First-principles data

Q: What does a mean-field microkinetic model on optB88-vdW//rev-vdW-DF2 (worse than guessing on published processes) give for plasma-free ALD of Mo metal on Mo(110) by successive pulses of MoCl₅, NH₃ and H₂ (doses: 10 Pa for 2 s then 100 Pa for 10 s then 100 Pa for 10 s, with 5 s purges) (remark: this model missed its lab check; no growth of Mo, with solid MoN favoured; that may be false, as this functional puts deposition too far uphill)?
A: The net growth per cycle (GPC) of Mo at 300 °C is 0.00 atoms/nm².

Task: estimate the PBEsol on HSE06 geometries result for a substitutional Sb impurity at the Al site (Sb_Al) in sapphire (aluminum(III) oxide) (charge +1, spin 1/2, about C3 symmetry, nucleus: Al with 6 O at 1.83 to 2.00 Å, 3.47 Å from the atom with the most spin, mean of 3 alike) (remark: this charge is never the stable one; the isotropic part lacks core polarization).
Answer: a_iso(²⁷Al) -1.21 MHz and axial hyperfine coupling constant b of ²⁷Al with A∥ = a + 2b 0.49 MHz

Task: estimate the r2SCAN ΔSCF on r2SCAN+rVV10 geometries result for a C atom (in C6H15InN; bonded to 2 H and 2 C) of reacted (3-dimethylaminopropyl)dimethylindium (split into C6H15InN (on O) and CH3 (on In)) on bare a-InGaZnO₄ (coverage 0.86 per nm²) (remark: its lab check passed, but had no case like this; one small patch, and a learned potential made the glass; other products may be lower).
Answer: C 1s BE (vs. E_vac of the adsorbate-free surface, one-point calibration to experiment) 290.81 eV

Q: What does r²SCAN give for polar orthorhombic (Pca21) Hf0.5Zr0.5O2 with Ca on 3.12% of the cation sites, compensating vacancies on 1.56% of the O sites and uncompensated vacancies on 3.12% of the O sites (stress-free, one quasi-random Zr16Hf15CaO61 cell, single domain, axis 1 the long one and 3 along the polarization as counted from fluorite) (remark: not checked against measurements)?
A: The piezoelectric coefficient d33 is -1.4 pm/V, the piezoelectric coefficient d31 is -2.4 pm/V, the piezoelectric coefficient d32 is -2.2 pm/V, the piezoelectric coefficient d15 is -1.1 pm/V, the piezoelectric coefficient d24 is 8.8 pm/V and the d33,f (clamped film, along c) is -2.83 pm/V.

Q: What does r2SCAN+rVV10 give for the reaction H(g) + F* → HF(g) (abstraction by a radical) at a surface Si atom on 4H-SiC(0001) that is otherwise covered with H (a neighbouring Si bears H, 0.98 nm² cell) (remark: this method missed its lab check on barriers)?
A: The activation energy from the adsorbed state is 1.46 eV, the relative energy of the transition state (zero = separated reactants) is 1.40 eV, the energy barrier of the reverse surface reaction, from adsorbed products is 0.85 eV and the energetic span δE, max(Ej − Ei) with state j after state i, desorption included is 1.46 eV.

Task: estimate the rev-vdW-DF2 result for the elementary step HCN* + * → CH* + N* on Ru(0001).
Answer: C–N distance in the transition state, breaking bond 1.88 angstrom, imaginary frequency of the transition state (magnitude, rigid slab) 355 1/cm, q_ads(TS), net Bader charge -1.08 e and zero-point vibrational energy correction to the forward reaction barrier -0.05 eV

Task: estimate the rev-vdW-DF2//r2SCAN+rVV10 result for MoOCl4 adsorbed on a full inhibitor layer of acetic acid (bound by AcOH → C2H3O2* + ½ H2; 7.4 per nm²) on bare W(110) (1.48 nm² cell) (remark: not checked against measurements; the adsorbed precursor is ionized, so this holds only at about one per cell).
Answer: molecular adsorption energy (negative if bound) -1.86 eV

Q: What does r²SCAN give for the recoil ejection of H from the surface of β-Si3N4(0001) with 6.0 NH2 and 6.0 NH per nm² (kick along the outward normal to the H atom, which has 1 H-N bond to the surface and is outermost, 1.50 nm² cell at 0 K) (remark: not checked against measurements)?
A: The single-point removal energy of neutral H with no geometry optimization is 4.90 eV.

Task: estimate the PBEsol on r2SCAN+rVV10 geometries result for a Pca2_1 ZrO₂ (001) slab in vacuum (3 cation layers) (polar axis c, with 1 × (OH⁻ added on the positive face and H⁺ added on the negative face) per 27 Å² cell) (remark: not checked against measurements; rough, as the bare film leaves this phase).
Answer: reaction energy relative to the bare film per pair of charges added to the surfaces, with uptake of H₂O (negative if favorable) -0.761 eV

Q: What does transition-state theory on optB88-vdW//r2SCAN+rVV10 give for MoO2Cl2 adsorbed on a full inhibitor layer of CF3COOH (bound by CF3COOH → C2O2F3* + ½ H2; 5.6 per nm²) on bare TiN(100) (1.78 nm² cell, gas at 10 Pa) (remark: not checked against measurements; with estimated vibrations)?
A: The log10 of the equilibrium site occupancy (fraction of sites) by the intact molecule at 400 °C, neglecting reactions is -10.7.

Q: What does LC-ωPBE-D3(BJ)/SMD//B3LYP-D4 give for Ge–O bond cleavage in Ge(OH)₃-OSiH₃ (a cluster model of SiGe oxide) by HCl in aqueous solution (3 further explicit waters, etchant at 1 mol/L, its parts already together, associative path) (remark: this method missed its lab check; the change with temperature is unreliable)?
A: The common logarithm of the transition-state theory (TST) rate per bond per second with 1 molar pre-associated etchant at 80 °C is 5.8.

Q: What does HSE06//r2SCAN+rVV10 give for the reaction HF(g) → F(surface) + 1/2 H2(g) on initially bare InP(110), after adsorbing 8.2 F per nm² (1.47 nm² cell) (remark: r2SCAN+rVV10 missed its lab check on metals; a rebuilt layer, which a real surface needn't reach)?
A: The mean ΔE_rxn from zero up to this coverage is -0.43 eV.

Q: What does a mean-field microkinetic model on rev-vdW-DF2 (worse than guessing on published processes) give for iridium thermal ALD on the Ir(211) surface by alternating IrF₆ and B₂H₆ pulses (doses: 10 Pa for 2 s then 100 Pa for 10 s, with 5 s purges) (remark: this model missed its lab check; every site acts as a step edge in the model; saturation is unsure, as dense layers rebuild the surface; etching; that may be false, as this functional puts deposition too far uphill)?
A: The net growth per cycle (GPC) of Ir at 200 °C is -35 atoms/nm², the net growth per cycle (GPC) of Ir at 300 °C is -2400 atoms/nm² and the net growth per cycle (GPC) of Ir at 400 °C is -18000 atoms/nm².

Task: estimate the r2SCAN+rVV10 result for an m-HfO₂ (1̄11) slab in vacuum (P21/c, 5 cation layers) (with 4 × (O replaced by 2 F) on each face per 44 Å² cell) (remark: not checked against measurements).
Answer: layer-averaged cation Bader charge (cation layer 1 from the surface, mean of top and bottom) 2.73 e, layer-averaged cation Bader charge (cation layer 2 from the surface, mean of top and bottom) 2.66 e and layer-averaged cation Bader charge (cation layer 3 from the surface, mean of top and bottom) 2.66 e

Q: What does B3LYP-D4/C-PCM with 12 explicit outer waters give for aqueous [Al(C6H5O3)(H2O)4]²⁺ (octahedral, singlet, ligand bound by 1 carbonyl O and 1 phenolic O; ligand, in any protonation state: maltolate)?
A: The mean bond length from Al to the ligand's phenolic O is 1.903 Å, the mean bond length from Al to the ligand's carbonyl O is 1.932 Å, the mean aluminum–oxygen distance for inner-sphere water ligands is 1.910 angstrom, the nHB donated to outer-shell waters is 8 and the total number of HBs accepted from the outer solvating waters is 3.

Task: estimate the harmonic transition-state theory on optB88-vdW//rev-vdW-DF2 result for the elementary step CH₃COH* + * → CH₃CO* + H* on Rh(111) (remark: the same calculation in rev-vdW-DF2 missed its lab check on barriers).
Answer: log10 of the forward rate constant in s⁻¹ at 200 °C 9.7, log10 of the forward rate constant in s⁻¹ at 300 °C 10.3, log10 of the forward rate constant in s⁻¹ at 400 °C 10.7 and log₁₀(k_−1/s⁻¹), reverse step, per site with θ = 1 for each reacting adsorbate, T = 300 °C 4.9